DFT results

Q: What does r²SCAN molecular dynamics give for one impact of a neutral 5 eV F atom on bare Ru(0001) (incident along the normal, aimed at a point 0.1 Å from the highest Ru atom, on a line that passes 0.10 Å from Ru at the top and 1.48 Å from Ru 2.0 Å below the top, slab at 0 K) (remark: one trajectory, not a mean)?
A: The greatest depth of the F (below the host's highest atom, negative above it) is -1.37 Å and the closest approach of the projectile to any Ru atom is 1.39 Å.

Task: estimate the r²SCAN molecular dynamics result for one impact of a neutral 25 eV F atom on clean Mo(110) surface (incident along the normal, on a line that passes 0.87 Å from Mo at the top and 0.84 Å from Mo 2.1 Å below the top, slab at 0 K) (remark: one trajectory, not a mean).
Answer: greatest depth of the F (below the host's highest atom, negative above it) -0.51 Å, closest approach of the projectile to any Mo atom 1.29 Å and greatest recoil energy of any of the slab's Mo atoms 6.90 eV